DFT results

alpha-quartz GeO<sub>2</sub> [P3<sub>1</sub>21, trigonal], Al<sub>Ge</sub>-H<sub>i</sub> associate, charge +1, spin 1/2, about C1 symmetry, nucleus: Ge with 4 O at 1.73 to 1.74 Å, 3.56 Å from the atom with the most spin; HSE06 hybrid DFT (remark: HSE06, which gave the structure, may spread the hole too far; the isotropic part lacks core polarization); smallest-magnitude principal value of the ⁷³Ge hyperfine tensor 0.93 MHz; germanium-73 hyperfine tensor eigenvalue with the middle absolute value 1.07 MHz; germanium-73 hyperfine interaction along the principal axis of strongest coupling 1.11 MHz